Simulation summary

Formula  Symmetry  Case  Functional  Remark  Result
LaAuGa6  P4/mmm  -  HSE06 hybrid DFT  -  V/N 20 Å3/atom
GaAl2P3  P3m1  uniaxially strained by -0.8% along [0001]  PBEsol on HSE06 bands with spin–orbit coupling  doubtful  longitudinal hole mobility μh (along the stress, T = 300 K) 336.4 cm²/Vs; average hole mobility perpendicular to the stress at room temperature 93.72 cm²/Vs
ordered AlP0.5Sb0.5  P3m1  under uniaxial strain of +3% in the [11-20] direction, other dimensions fixed  GGA-PBEsol  -  E_strain 7.414 meV atom⁻¹; longitudinal stress in uniaxial tension (+) or compression (−) 3.163 GPa
Pt3Se8  R-3  -  r2SCAN meta-GGA  -  crystallographic density Dx 8.732 g cm⁻³; average nearest-neighbor distance 2.505 Å; cell parameter a 8.768 Å; unit-cell parameter c 10.43 Å; average distance from the Se site to the atoms in its nearest-neighbour shell 2.519 Å